Calculated properties

crystal; case; functional; remark; a_iso(²⁷Al) [MHz]; ²⁷Al anisotropic hyperfine constant b (A∥ = a + 2b) [MHz]
α-alumina; Ca_Al–C_O, charge 0, spin 1/2, about C1 symmetry, nucleus: Al with 6 O at 1.84 to 2.02 Å, 2.56 Å from the atom with the most spin; HSE06; "this charge is never the stable one; the isotropic part lacks core polarization"; 18.3; 1.37
wurtzite aluminum nitride; Fe_Al, charge +1, spin 2, about C3v symmetry, nucleus: Al with 4 N at 1.87 to 1.95 Å, 3.12 Å from the atom with the most spin, mean of 3 alike; DD-PBE0 on HSE06 geometries; the isotropic part lacks core polarization; 4.93; 0.74